First-principles data

MgZnO$_2$ (space group #156) was studied in GGA-PBEsol, where its Hill shear modulus equals 43.09 GPa, its Young's modulus (Voigt–Reuss–Hill average) equals 116.5 GPa, its second-order elastic constant C$_{11}$ equals 198.0 GPa, its second-order elastic constant C$_{12}$ equals 112.1 GPa and its second-order elastic constant C$_{13}$ equals 98.28 GPa.
Within GGA-PBEsol, Ta$_2$NbC$_3$ (space group #71) (in the Ta$_2$VC$_3$ lattice) is found to have a D(E) averaged from about 0.2 eV below to about 0.2 eV above E$_F$ of 0.292 states/eV per atom.
Within LDA, a sheet of TaMoSe3Te is found to have a D(E) averaged from about 0.2 eV below to about 0.2 eV above E$_F$ of 0.693 states/eV per atom.
Within r2SCAN+rVV10, Si$_4$Ge$_3$C (space group #215) ((001)-plane biaxial strain: -1.5%) is found to have a mean atomic volume of 17.5 A^3/atom.